When the (100) facet of ZrTaN3 (space group No. 62) is calculated with DFT (r2SCAN), the specific surface energy is 1.22 J/m².

When the (31-2) surface of WPt3 (space group C2/m) is calculated with DFT (r2SCAN), the specific surface energy is 2.22 J/m².

When the (10-1) surface of Ba24HgHf5O34(O2) (space group P1) is calculated with DFT (r2SCAN) (remark: may be polar), the specific surface energy is 0.76 J/m².

When the (211) surface of ZrCu4Al (space group F-43m) is calculated with DFT (r2SCAN), the specific surface energy is 1.70 J/m².

We ran DFT (r2SCAN) on the (21-3) facet of Sr2La2Mg2TaSbO12 (space group No. 4) (remark: may be polar) and found that its specific surface energy is 1.49 J/m².

We ran DFT (r2SCAN) on the (0001) facet of Zr3C2Sb2 (space group No. 164) and found that its specific surface energy is 0.03 J/m².

When the (10-11) facet of GaHf3N2 (space group No. 194) is calculated with DFT (r2SCAN), the specific surface energy is 1.92 J/m².

We ran DFT (r2SCAN) on the (11-1) surface of LiIrSi2O6 (space group C2/c) and found that its specific surface energy is 1.50 J/m².